Crystal  Symmetry  System  Functional  Remark  κL (⊥ c, 300 K) [W/(m·K)]  Lattice thermal conductivity along the c axis at 300 K [W/(m·K)]
4H-SiC  P63mc  Ti on Si's site, 4H polytype, quasi-cubic (k) Si site, neutral, 1e20 defects/cm³  PBEsol (partly with r²SCAN force constants) + T-matrix and Boltzmann transport  the same calculation in r2SCAN missed its lab check; from a small supercell, whose images affect the defect strongly  236  203